| Crystal | Space group | Functional | Result |
|---|---|---|---|
| rhombohedral CsICl2 | R-3m, #166 | r²SCAN+rVV10 | mean Bader basin volume (Cs) 36.8 Å³; mean Bader basin volume (I) 38.9 Å³; mean Bader basin volume (Cl) 30.7 Å³ |
| monoclinic Y2Mn2B2C | C2/m, #12 | r²SCAN with spin–orbit coupling | magnetic anisotropy constant 0.91 MJ/m³; magnetic anisotropy energy 0.28 meV per magnetic atom; magnetic anisotropy field 5.6 T; magnetic hardness parameter 2.61; bound on the energy product 33 kJ/m³; spin magnetisation 0.41 T |
| cubic Ca3AlN | Pm-3m, #221 | r2SCAN meta-GGA | reflectance (450 nm) 18 %; reflectance (550 nm) 21 %; reflectance (633 nm) 29 %; reflectance (650 nm) 29 % |
| orthorhombic SrAg4Ga | Cmmm, #65 | r2SCAN meta-GGA | plasma frequency 6.26 eV; rms Fermi velocity 9.64 ×10⁵ m/s; resistivity times mean free path 12.9 ×10⁻¹⁶ Ω m²; lowest plasma frequency 4.83 eV; highest plasma frequency 7.10 eV; resistivity times mean free path along best axis 10.3 ×10⁻¹⁶ Ω m² |